1. trigonal Ge2PV6 in #157, neutral Ge antisite on the vanadium site (13-fold site), 27-atom simulation cell, with respect to the elemental phases: PET-OMat-S (machine-learned potential) formation energy 2.02 eV
2. tetragonal lithium hydroxide in #129, neutral O interstitial, 48-atom simulation cell, with respect to the elemental phases: MS-PBEl (remark: doubtful: it includes the strain energy of another functional's geometry) formation energy 1.30 eV
3. triclinic AuS2Sb in #2, neutral Sb vacancy, cell size N_atoms = 32: r2SCAN+D3(BJ) mean outward shift of the defect site's first shell of neighbours -0.332 Å, largest shift of a host atom 1.412 Å
4. tetragonal Nb2O6SrTa2 in #123, neutral O vacancy (2-fold site), cell size N_atoms = 33: DFT (r2SCAN) density of states within about 0.4 eV of the Fermi level 0.259 states/eV per atom
5. hexagonal Ba3Bi2Na3P in #189: r2SCAN-L electron effective mass 0.18 electron masses
6. Sc2Ag2C in R-3m, (11-20) surface, 9.7 Å film: DFT (LDA) density of states within about 0.2 eV of the Fermi level 0.532 states/eV per atom
7. tetragonal GaInPd2 in #123, (110) surface plane, 10.9 Å thin film: PET-MAD-S 1.6 (machine-learned potential) surface energy 0.89 J/m²
8. rhombohedral AsBa2GaPd6 in #166, (11-20) surface plane, 9.9 Å thin film: r2SCAN+SOC density of states within about 0.2 eV of the Fermi level 0.529 states/eV per atom
9. monoclinic GeNiPt5Si2 in #8, neutral Pt vacancy (11-fold site), cell size N_atoms = 27: DFT-PBEsol density of states within about 0.4 eV of the Fermi level 0.274 states/eV per atom
10. tetragonal CoFeN2 in #115: DFT (LDA) density of states within about 0.4 eV of the Fermi level 0.603 states/eV per atom, energy of mixing from CoN and FeN in the F-43m structure -21.18 meV/atom
11. cubic Hf3Si in #223, Hf-site Sc, 1 in every 24 substituted: MACE-MPA-0 (machine-learned potential) substitution energy 0.18 eV
12. trigonal MnO6RaTe in #149, neutral O vacancy, 27-atom simulation cell, with respect to the elemental phases: hybrid DFT (HSE06) (remark: doubtful: it includes the strain energy of another functional's geometry) formation energy 3.12 eV
13. tetragonal CMn2Sc2Si2 in #139, Sc-site Nb, 1 in every 10 substituted: r2SCAN+rVV10 (remark: doubtful: it includes the strain energy of another functional's geometry) substitution energy 0.31 eV
14. GaIn5P3Sb3 in Pmm2: DFT-PBEsol transverse speed of sound in a polycrystal 2.266 km/s, elastic Debye temperature 245.4 K
15. hexagonal barium disilicide in #191, Ba-site K, 1 in every 12 substituted: N12 substitution energy 1.76 eV
16. rhombohedral B5Ga2N6P in #160: r2SCAN+SOC density of states within about 0.4 eV of the Fermi level 0.032 states/eV per atom